Calculated properties

Nb$_4$Zn$_3$ in P6/mmm, No. 191 / PBEsol / formation enthalpy -0.13 eV atom⁻¹
CeAgCd$_2$ in Pm-3m, No. 221 / SevenNet-0 (machine-learned potential) / mean atomic volume 23.7 Å^3/atom
MgSnSb$_2$O$_8$ in C2/m, No. 12 / DD-PBE0 / theoretical band gap E$_g$ 3.16 eV
Ti$_3$Si$_4$Ge$_2$ in C2, No. 5 / r2SCAN / mean atomic volume 14.6 Å^3/atom
Ca$_2$Ni$_2$Cu in Immm, No. 71 / PBEsol / DOS near E$_F$ (about ±0.2 eV) 0.499 states/eV per atom / VRH shear modulus G 34.15 GPa / Young's modulus (Voigt–Reuss–Hill average) 88.50 GPa / VRH Poisson's ratio 0.296 / polycrystalline longitudinal elastic wave velocity v$_l$ 4.910 km s⁻¹ / isotropic aggregate V$_S$ 2.645 km s⁻¹
SrTeWO$_6$ in P3, No. 143, constrained to the BaTeWO$_6$ lattice / mTASK / theoretical band gap E$_g$ 4.14 eV
NiCuAl4 in C2/m / HSE12s / mean atomic volume 13.9 Å^3/atom
Zr$_2$Ti$_2$S$_7$Se in Cm, No. 8 / EV93 / theoretical band gap E$_g$ 0.24 eV
C$_{18}$H$_{14}$O$_2$Se$_2$ in P-1, No. 2 / r2SCAN+rVV10 (remark: doubtful) / electron effective mass m* 1.14 m_e
RuPt$_4$NiGe$_4$ in Amm2, No. 38 / r2SCAN / a-axis lattice constant 7.411 Å / unit-cell parameter b 3.390 Å / unit cell dimension c 12.29 Å / calculated density 13.24 g/cm³ / mean NN distance 2.504 Å
Co3Pt2Cu in C2/m, -0.75% biaxial strain in the (001) plane / EAM (force field) / energy relative to the unstrained structure 0.784 meV/atom / mean in-plane stress (negative in compression) -1.407 GPa
V$_5$B$_2$C$_2$ in P6$_3$/mmc, No. 194 / PBE / largest local magnetic moment (spin contribution) 0.000 Bohr magnetons
BaMg$_2$LaNi in P4/mmm, No. 123 / PBEsol / formation enthalpy -0.12 eV atom⁻¹
CrAsSiO in Pmmn, No. 59, up-up-down-down antiferromagnetic order / PBEsol / mean NN distance 2.247 Å
TaPtSe4 in P2/m / r2SCAN+D3(BJ) / DOS near E$_F$ (about ±0.2 eV) 0.511 states/eV per atom
BaCo$_2$H$_6$ in P6/mmm, No. 191 / rSCAN / net magnetization 0.31 Bohr magnetons per atom